Relaxed structures from a DFT study of an extra Br atom in amorphous Ru50Ta50

They can include metastable forms, forms that only their symmetry keeps from distorting, and reference structures, such as a clean host or a free molecule. Many lattices were held, and may come from another functional. Learned potentials proposed many of the starting structures, and made any amorphous part.

A cell of the glass with one added Br atom (1 Br, 50 Ru and 50 Ta atoms), relaxed in r2SCAN:
101
Lattice="11.4335 -0.0151 0.0539 -0.0152 12.0234 -0.1531 0.0526 -0.1505 11.7445" pbc="T T T"
Ta 8.12 1.275 0.189
Ru 5.719 0.31 0.385
Ta 3.499 10.979 0.404
Ru 1.931 8.475 0.517
Ru 8.166 10.738 0.481
Ru 3.598 2.114 0.626
Ru 11.373 6.403 0.711
Ta 10.034 8.809 0.804
Ru 7.283 8.222 1
Ru 0.754 10.656 1.013
Ru 4.119 5.016 1.066
Ta 4.376 8.044 1.164
Ta 10.235 -0.02 1.564
Ru 0.626 2.134 1.67
Ta 8.971 6.17 1.928
Ru 9.108 2.846 1.988
Ru 6.241 6.041 2.023
Ta 2.18 6.204 2.094
Ta 6.023 2.189 2.337
Ta 5.942 10.564 2.317
Ta 11.377 4.427 2.463
Ru 3.193 9.95 2.663
Ta 2.929 3.277 2.826
Ru 4.167 0.547 2.961
Ta 0.738 8.709 2.97
Ta 8.756 9.387 2.992
Ru 8.073 0.131 3.066
Ta 1.554 0.155 3.063
Ru 5.61 8.23 3.434
Ta 7.121 4.393 3.586
Ru 10.348 7.105 3.641
Ru 10.781 10.943 3.687
Ta 10.352 1.646 3.895
Ta 4.454 5.759 3.923
Ru 1.285 5.645 4.348
Ru 9.847 4.421 4.379
Ru 3.114 7.909 4.352
Ru 0.948 2.857 4.551
Ta 7.688 7.039 4.639
Ru 7.999 2.252 4.7
Ru 5.156 2.863 4.722
Ta 6.049 0.434 4.842
Ru 7.156 9.994 4.752
Ru 4.373 10.519 5.095
Ta 3.023 1.181 5.234
Ta 1.846 10.165 5.158
Ta 8.801 11.864 5.511
Ta 10.34 9.224 5.608
Ru 2.964 4.024 5.658
Ru 0.873 7.768 5.967
Ru 9.757 6.442 6.108
Ta 5.408 8.213 6.079
Ta 0.239 0.29 6.168
Ta 8.028 4.47 6.209
Ru 5.606 5.367 6.181
Ru 10.108 2.466 6.456
Ta 3.027 6.346 6.481
Ta 0.319 4.716 6.707
Ru 8.047 8.658 6.85
Ru 4.82 0.869 7.178
Ta 7.213 1.983 7.218
Ru 1.737 2.174 7.16
Ru 3.289 8.95 7.283
Ta 6.639 11.026 7.404
Ta 4.509 3.42 7.547
Ta 2.761 11.579 7.617
Ta 0.668 9.732 7.843
Ta 7.315 6.63 7.977
Ru 9.706 10.371 8.069
Ta 10.342 7.388 8.21
Ta 9.473 0.862 8.426
Ru 2.318 4.503 8.583
Ta 9.365 4.555 8.616
Ru 4.511 6.386 8.61
Ru 1.679 7.164 8.556
Ru 5.936 8.822 8.73
Ru 0.49 0.289 8.835
Ru 6.5 4.223 8.803
Ta 0.221 2.879 9.111
Ru 2.994 1.861 9.434
Ru 4.535 11.14 9.469
Ta 5.645 1.464 9.737
Ru 7.451 11.55 9.726
Ru 8.357 2.552 9.802
Ru 0.069 5.398 9.782
Ta 8.326 8.858 9.868
Ta 3.598 8.611 9.983
Ru 1.775 10.397 10.186
Ta 4.281 4.003 10.375
Ta 0.262 8.178 10.418
Ta 10.356 10.941 10.52
Ru 9.183 6.682 10.65
Ta 5.879 6.794 10.686
Ta 2.592 6.225 10.91
Ta 5.965 9.663 11.202
Ta 1.631 0.75 11.258
Ru 10.664 1.593 11.26
Ta 10.034 4.039 11.531
Br 7.493 5.04 11.648
Ru 6.276 2.937 11.671
Ta 1.605 3.754 11.686

A cell of the glass with one added Br atom (1 Br, 50 Ru and 50 Ta atoms), relaxed in r2SCAN:
101
Lattice="11.7462 -0.0309 0.1008 -0.0328 11.5284 0.1656 0.1004 0.1648 11.9206" pbc="T T T"
Ta 10.162 0.993 0.156
Ta 1.005 11.001 0.239
Ta 3.509 4.19 0.417
Ru 8.488 7.542 0.452
Ta 6.141 5.851 0.579
Ru 1.724 2.107 0.674
Ta 10.296 5.734 0.734
Ru 8.564 3.447 0.932
Ru 4.472 1.403 1.105
Ru 10.275 9.944 1.082
Ru 11.444 3.519 1.178
Ta 3.662 7.478 1.333
Ta 7.238 1.056 1.403
Ru 0.262 7.596 1.817
Ru 7.687 10.016 1.799
Ru 5.921 3.559 1.918
Ta 5.025 10.538 2.172
Ru 11.536 0.794 2.266
Ta 1.468 5.215 2.444
Ru 2.629 9.552 2.398
Ru 6.48 7.708 2.498
Ta 2.473 0.568 2.723
Ta 7.953 5.144 2.743
Ta 9.435 8.002 2.823
Ru 3.262 3.262 2.868
Ta 0.19 9.893 2.973
Ta 9.927 2.765 3.055
Ta 4.599 5.557 3.101
Ru 10.62 5.354 3.297
Ta 9.304 11.255 3.368
Ta 5.113 1.592 3.665
Ru 2.607 7.181 3.748
Ru 7.688 2.15 3.76
Ru 0.532 2.969 3.807
Ru 6.616 11.196 4.225
Ta 0.086 7.468 4.477
Ta 4.881 8.511 4.452
Ru 5.812 4.005 4.589
Ta 0.176 0.442 4.795
Ru 3.892 10.915 4.821
Ta 6.947 6.425 4.903
Ru 2.625 1.82 5.031
Ru 2.274 4.61 4.987
Ta 7.884 9.136 4.961
Ru 1.783 9.456 5.04
Ru 8.6 4.354 5.357
Ru 9.389 7.029 5.359
Ru 10.555 9.645 5.37
Ta 11.424 4.804 5.649
Ru 4.47 6.322 5.712
Ru 8.845 0.138 5.769
Ta 9.956 2.352 6.031
Ta 6.948 2.214 6.257
Ta 2.075 6.771 6.396
Ru 4.655 1.237 6.477
Ta 3.946 3.806 6.649
Ta 6.06 10.641 6.654
Ta 0.933 2.447 6.834
Ru 2.249 11.32 6.904
Ru 6.398 4.81 7.033
Ta 6.5 7.898 7.199
Ta 3.565 9.064 7.224
Ta 0.476 9.192 7.213
Ru 11.392 6.634 7.453
Ru 11.29 11.507 7.575
Ta 8.601 5.993 7.695
Ta 8.928 10.031 7.834
Ru 1.591 4.761 7.966
Ru 7.476 0.586 8.293
Ru 2.857 2.066 8.292
Ta 10.698 4.039 8.284
Ta 4.289 6.341 8.304
Ru 8.221 3.396 8.487
Ta 5.598 2.513 8.802
Ta 9.854 1.212 8.921
Ru 4.373 11.357 8.897
Br 10.002 8.031 9.095
Ru 6.61 9.69 9.187
Ta 1.826 7.37 9.272
Ta 1.894 10.666 9.361
Ru 6.353 5.285 9.537
Ru 3.818 4.165 9.652
Ru 0.605 1.28 9.95
Ta 4.335 8.899 9.922
Ta 7.505 7.557 9.982
Ru 11.452 5.835 10.052
Ru 10.902 10.508 10.155
Ta 1.251 3.842 10.398
Ta 8.552 4.985 10.639
Ta 3.344 1.597 10.742
Ru 8.015 1.843 10.735
Ru 10.377 3.296 10.668
Ta 5.941 0.237 10.84
Ru 4.224 6.609 10.942
Ta 8.554 10.528 10.966
Ta 6.011 3.235 11.348
Ta 11.397 8.323 11.346
Ru 2.122 8.618 11.505
Ru 3.747 10.639 11.822
Ru 1.661 6.001 11.909
Ta 6.184 8.967 12.052

A cell of the glass with one added Br atom (1 Br, 50 Ru and 50 Ta atoms), relaxed in r2SCAN:
101
Lattice="11.7462 -0.0309 0.1008 -0.0328 11.5284 0.1656 0.1004 0.1648 11.9206" pbc="T T T"
Ta 9.963 0.176 0.197
Ta 5.983 8.86 0.225
Ru 3.466 10.728 0.183
Ru 8.281 7.528 0.387
Ta 1.066 10.147 0.425
Ta 3.678 4.353 0.508
Ru 10.379 9.127 0.512
Ta 6.24 5.917 0.593
Br 11.028 3.64 0.845
Ta 10.575 6.259 0.762
Ru 8.491 3.352 0.864
Ru 1.675 2.963 1.058
Ru 4.489 1.573 1.185
Ta 3.294 7.805 1.266
Ta 7.163 1.05 1.492
Ru 7.997 10.156 1.796
Ru 0.588 7.668 1.881
Ru 5.981 3.629 2
Ru 11.567 0.943 2.08
Ta 4.991 10.575 2.333
Ta 2.465 0.775 2.429
Ru 6.507 7.827 2.542
Ta 8.001 5.144 2.64
Ta 1.438 5.302 2.612
Ta 9.321 8.102 2.812
Ru 2.501 9.732 2.823
Ru 3.412 3.457 3.005
Ta 11.615 10.095 2.957
Ta 4.631 5.768 3.113
Ta 10.19 3.197 3.286
Ta 9.406 0.204 3.377
Ru 10.364 5.873 3.445
Ru 7.881 2.333 3.724
Ta 5.147 1.694 3.805
Ru 2.655 7.231 3.825
Ru 0.711 2.781 3.86
Ru 6.667 11.345 4.23
Ta 0.079 7.689 4.548
Ta 4.889 8.56 4.506
Ru 5.968 4.142 4.623
Ta 0.866 0.232 4.763
Ta 7.156 6.475 4.818
Ta 7.881 9.259 4.812
Ru 3.838 10.952 4.926
Ru 2.263 4.721 5.037
Ru 2.985 1.965 5.096
Ru 10.485 9.835 5.216
Ru 1.775 9.351 5.42
Ru 8.79 4.406 5.536
Ta 11.428 4.915 5.659
Ru 4.58 6.369 5.745
Ru 9.384 7.324 5.771
Ta 10.062 2.136 5.938
Ta 7.051 2.294 6.267
Ru 8.609 11.583 6.257
Ta 1.067 2.553 6.545
Ta 2.158 6.886 6.466
Ta 6.118 10.612 6.629
Ru 4.806 1.246 6.677
Ta 4.065 3.942 6.72
Ru 6.5 4.873 7.135
Ta 6.603 7.851 7.056
Ru 2.183 11.527 7.142
Ru 11.173 11.328 7.218
Ta 3.607 9.28 7.396
Ru 11.392 6.7 7.634
Ta 0.458 9.124 7.721
Ta 9.037 9.333 7.8
Ru 1.591 4.729 7.889
Ta 8.801 6.054 7.925
Ta 10.667 3.837 8.247
Ru 7.104 0.444 8.45
Ru 2.952 2.231 8.358
Ta 4.523 6.575 8.391
Ru 8.222 3.266 8.579
Ta 9.547 0.884 8.707
Ru 0.3 1.597 8.767
Ta 5.628 2.554 8.844
Ru 6.084 9.444 9.04
Ru 4.235 11.392 9.072
Ta 1.887 6.806 9.324
Ta 1.766 11.09 9.609
Ru 3.752 4.476 9.719
Ru 6.443 5.197 9.715
Ta 7.32 7.544 9.937
Ru 10.981 10.519 10.041
Ru 11.347 5.598 10.086
Ta 10.195 7.897 10.081
Ta 1.317 3.679 10.331
Ta 3.666 9.019 10.32
Ru 10.364 2.802 10.587
Ta 8.784 5.059 10.717
Ta 8.325 10.206 10.667
Ru 8.005 1.564 10.838
Ta 3.478 1.855 10.839
Ru 0.936 8.407 10.81
Ta 5.876 0.173 10.976
Ru 4.434 6.8 11.027
Ru 0.885 1.17 11.326
Ta 6.173 3.235 11.398
Ru 1.837 5.973 11.839

A cell of the glass with one added Br atom (1 Br, 50 Ru and 50 Ta atoms), relaxed in r2SCAN:
101
Lattice="11.7586 0.2087 -0.0592 0.2053 11.7459 -0.09 -0.057 -0.0901 11.7183" pbc="T T T"
Ta 2.979 8.22 0.008
Ta 9.2 11.621 -0.014
Ru 1.731 1.976 0.118
Br 7.526 9.036 0.174
Ru 4.208 0.393 0.294
Ta 2.695 4.851 0.264
Ru 10.773 3.737 0.68
Ru 11.326 0.694 0.906
Ta 6.327 2.109 0.982
Ru 10.124 6.588 1.328
Ta 6.932 6.658 1.261
Ta 11.135 9.576 1.294
Ru 4.041 9.96 1.602
Ru 6.688 11.094 1.641
Ru 5.122 4.67 1.718
Ta 0.923 6.402 1.759
Ta 8.2 4.418 1.896
Ta 3.595 2.497 2.008
Ru 2.183 0.245 2.217
Ta 9.652 2.087 2.416
Ta 0.687 2.667 2.402
Ta 8.556 8.818 2.44
Ta 3.835 6.997 2.509
Ru 1.567 9.026 2.479
Ru 9.483 11.196 2.609
Ru 2.429 4.527 2.998
Ru 7.381 1.389 3.217
Ta 5.734 9.068 3.258
Ta 0.268 11.38 3.345
Ta 10.81 4.953 3.548
Ru 11.165 7.853 3.514
Ta 4.932 0.391 3.607
Ru 8.823 6.576 3.739
Ta 5.855 3.261 3.76
Ta 6.291 6.198 4.043
Ta 3.094 10.129 4.19
Ru 7.526 10.763 4.325
Ta 2.062 1.509 4.51
Ru 8.502 3.746 4.51
Ru 11.001 2.057 4.644
Ta 1.598 6.512 4.561
Ru 4.154 5.305 4.732
Ta 9.295 8.818 5.186
Ru 10.287 11.145 5.24
Ru 1.118 3.986 5.398
Ta 0.584 9.106 5.374
Ru 3.897 2.732 5.454
Ru 6.858 8.247 5.519
Ta 8.478 1.333 5.63
Ta 4.121 7.798 5.609
Ru 5.259 10.386 5.654
Ru 1.035 11.651 5.912
Ta 8.247 5.716 6.134
Ta 10.883 6.728 6.197
Ru 6.03 1.172 6.36
Ta 10.479 3.789 6.423
Ta 5.925 3.851 6.695
Ta 3.391 0.301 6.793
Ru 2.773 9.627 6.847
Ru 7.958 10.607 6.927
Ru 1.581 7.233 6.996
Ta 2.925 4.981 7.06
Ru 5.639 6.381 7.143
Ru 10.694 1.242 7.333
Ta 1.221 2.288 7.484
Ru 8.316 2.891 7.616
Ta 10.553 10.05 7.693
Ta 8.449 7.97 7.787
Ru 0.439 5.024 8.019
Ru 5.937 8.993 7.958
Ru 4.122 2.559 8.114
Ta 5.862 11.458 8.432
Ru 1.184 11.345 8.486
Ta 9.664 5.557 8.614
Ta 3.975 7.666 8.693
Ta 8.668 0.514 8.807
Ru 7.211 4.998 8.771
Ru 11.209 7.587 8.83
Ta 1.404 8.908 9.137
Ru 10.594 3.31 9.299
Ru 3.61 10.321 9.323
Ta 6.338 2.433 9.423
Ta 4.593 4.883 9.425
Ru 1.947 3.525 9.608
Ru 8.101 9.827 9.615
Ta 2.837 1.073 9.723
Ru 2.166 6.302 9.67
Ta 6.743 7.107 9.889
Ta 11.402 1.177 10.148
Ru 11.007 10.267 10.342
Ta 11.732 5.384 10.734
Ta 9.627 7.85 10.732
Ru 6.64 0.313 10.758
Ta 8.793 2.599 11.026
Ru 8.94 5.293 11.032
Ta 5.264 9.732 10.956
Ru 4.186 2.955 11.126
Ru 6.551 4.325 11.287
Ru 4.71 6.534 11.371
Ru 0.469 7.743 11.408
Ta 1.841 10.74 11.559

A cell of the glass with one added Br atom (1 Br, 50 Ru and 50 Ta atoms), relaxed in r2SCAN:
101
Lattice="11.7586 0.2087 -0.0592 0.2053 11.7459 -0.09 -0.057 -0.0901 11.7183" pbc="T T T"
Ta 6.338 9.273 -0.081
Ta 3.085 8.174 -0.041
Ta 8.83 11.18 0.039
Ta 2.754 4.878 0.196
Ru 4.203 0.399 0.52
Ta 6.206 2.086 0.912
Ru 11.216 0.446 1.02
Ru 10.505 4.112 0.992
Ta 6.951 6.761 1.112
Ru 10.074 6.757 1.345
Ta 11.088 9.554 1.339
Ru 4.061 9.905 1.523
Ru 5.111 4.601 1.642
Ta 0.954 6.405 1.695
Ru 6.721 11.088 1.657
Ta 3.495 2.493 1.924
Ta 8.131 4.38 1.908
Ta 0.641 2.647 2.108
Ru 2.068 0.105 2.213
Ta 8.397 8.849 2.191
Ta 3.849 6.915 2.418
Ru 1.67 8.95 2.497
Ta 9.846 2.052 2.609
Ru 9.446 11.029 2.72
Ru 7.505 1.469 2.969
Ru 2.367 4.512 2.965
Ta 5.723 9.074 3.167
Ru 11.221 7.902 3.533
Ta 0.196 11.283 3.468
Ta 4.817 0.478 3.58
Ta 10.803 4.989 3.559
Ta 5.844 3.266 3.684
Ru 8.848 6.64 3.693
Ta 6.331 6.194 3.972
Ta 3.048 10.234 4.222
Ru 7.414 10.929 4.263
Ta 1.97 1.574 4.353
Ru 8.491 3.796 4.465
Ta 1.65 6.575 4.52
Ru 4.157 5.424 4.658
Ru 11.164 2.051 4.795
Ta 9.357 8.957 5.012
Ru 3.822 2.864 5.315
Ru 1.121 4.122 5.391
Ru 6.926 8.266 5.369
Ru 10.334 11.282 5.381
Ta 8.48 1.369 5.472
Ta 0.781 9.138 5.546
Ru 5.305 10.316 5.57
Ta 4.099 7.907 5.68
Ru 5.995 1.185 6.127
Ta 8.283 5.777 6.088
Ru 1.079 11.585 6.148
Ta 10.939 6.828 6.151
Ta 3.445 0.491 6.493
Ta 10.484 3.86 6.517
Ta 5.909 3.857 6.576
Ru 7.908 10.611 6.807
Ta 2.937 5.082 7.03
Ru 5.643 6.342 7.003
Ru 1.7 7.416 7.132
Ta 1.323 2.35 7.342
Ru 8.249 2.872 7.408
Ru 3.254 9.929 7.386
Ru 10.708 1.374 7.504
Ta 8.524 8.094 7.673
Ta 10.631 10.181 7.706
Ru 5.958 8.903 7.853
Ru 4.194 2.514 8.024
Ru 0.443 5.123 7.991
Ta 5.803 11.377 8.188
Ta 9.722 5.862 8.618
Ta 8.521 0.431 8.671
Ru 7.326 4.987 8.651
Ta 4.004 7.603 8.736
Ru 1.279 11.623 8.738
Ru 11.32 7.763 8.839
Ta 1.541 9.131 9.154
Ta 4.71 4.804 9.335
Ta 6.402 2.33 9.395
Ru 2.182 3.567 9.368
Ru 7.962 9.793 9.569
Ta 3.336 0.659 9.704
Ta 9.342 3.275 9.692
Ru 2.114 6.33 9.722
Ta 6.758 7.072 9.767
Ru 4.202 9.931 10.14
Ta 10.932 0.844 10.233
Ru 10.841 10.194 10.342
Ru 6.267 0.161 10.707
Br 0.136 3.069 10.704
Ta 11.564 5.757 10.764
Ru 8.815 5.465 11.037
Ta 9.248 8.075 10.984
Ru 4.151 2.88 11.051
Ru 6.617 4.225 11.198
Ru 4.755 6.385 11.287
Ru 0.492 7.923 11.382
Ru 1.715 1.446 11.572
Ru 8.621 1.907 11.638
Ta 1.792 10.623 11.594

A cell of the glass after its guest was taken out (50 Ru and 50 Ta atoms), relaxed in r2SCAN:
100
Lattice="11.7586 0.2087 -0.0592 0.2053 11.7459 -0.09 -0.057 -0.0901 11.7183" pbc="T T T"
Ru 1.781 1.944 0.036
Ta 3.019 8.21 -0.023
Ta 8.874 11.184 -0.019
Ta 2.713 4.798 0.261
Ru 4.125 0.439 0.433
Ru 10.582 3.718 0.641
Ru 11.233 0.667 0.903
Ta 6.229 2.095 0.908
Ta 7.024 6.749 1.083
Ta 11.087 9.586 1.198
Ru 10.125 6.589 1.366
Ru 4.057 9.968 1.5
Ru 6.725 11.072 1.619
Ru 5.14 4.622 1.699
Ta 0.939 6.442 1.725
Ta 8.242 4.386 1.791
Ta 3.579 2.552 2.039
Ta 8.443 8.884 2.124
Ru 2.116 0.23 2.227
Ta 0.684 2.772 2.203
Ru 1.602 9.078 2.4
Ta 3.838 6.977 2.474
Ta 9.825 2.058 2.609
Ru 9.476 11.074 2.679
Ru 7.463 1.437 2.987
Ru 2.406 4.575 3.039
Ta 5.738 9.074 3.147
Ta 0.229 11.293 3.343
Ru 11.208 7.998 3.517
Ta 4.859 0.472 3.635
Ta 10.808 5.021 3.551
Ta 5.941 3.278 3.726
Ru 8.837 6.692 3.689
Ta 6.322 6.218 3.958
Ta 3.093 10.138 4.177
Ru 7.42 10.889 4.257
Ta 1.961 1.616 4.407
Ru 8.537 3.787 4.38
Ta 1.619 6.652 4.532
Ru 4.188 5.398 4.722
Ru 11.109 2.076 4.763
Ta 9.315 8.955 5.016
Ru 10.366 11.245 5.323
Ru 3.841 2.823 5.361
Ru 1.101 4.122 5.43
Ru 6.902 8.279 5.412
Ta 8.461 1.332 5.469
Ta 0.788 9.167 5.595
Ru 5.267 10.32 5.577
Ta 4.108 7.867 5.704
Ru 1.058 11.671 6.01
Ta 8.279 5.723 6.057
Ru 5.988 1.164 6.224
Ta 10.925 6.832 6.179
Ta 3.403 0.453 6.533
Ta 10.482 3.859 6.482
Ta 5.85 3.868 6.636
Ru 7.906 10.615 6.844
Ta 2.92 5.065 7.043
Ru 5.704 6.356 7.077
Ru 1.653 7.368 7.171
Ru 8.215 2.903 7.324
Ru 3.221 9.848 7.376
Ru 10.652 1.346 7.454
Ta 1.261 2.367 7.497
Ta 8.457 8.024 7.676
Ta 10.556 10.018 7.68
Ru 5.929 8.943 7.889
Ru 4.126 2.485 8.069
Ru 0.436 5.03 8.074
Ta 5.736 11.402 8.261
Ru 1.156 11.393 8.473
Ta 9.731 5.791 8.622
Ta 8.599 0.464 8.729
Ru 7.34 4.914 8.717
Ta 3.984 7.609 8.784
Ru 11.255 7.676 8.892
Ta 1.474 9.031 9.252
Ta 6.421 2.325 9.409
Ta 4.66 4.782 9.378
Ta 9.423 3.215 9.643
Ru 2.025 3.479 9.577
Ru 8.03 9.792 9.556
Ta 2.984 0.728 9.682
Ru 2.133 6.262 9.741
Ta 6.726 7.036 9.79
Ta 11.549 1.378 10.113
Ru 4.115 10.001 10.12
Ru 11.013 10.345 10.273
Ru 6.278 0.143 10.699
Ta 11.727 5.276 10.807
Ru 4.179 2.885 11.041
Ru 8.892 5.487 10.996
Ta 9.274 8.06 10.972
Ru 6.635 4.261 11.264
Ru 4.725 6.405 11.339
Ru 0.409 7.7 11.39
Ru 8.578 1.904 11.494
Ta 6.225 9.185 11.583
Ta 1.708 10.763 11.607
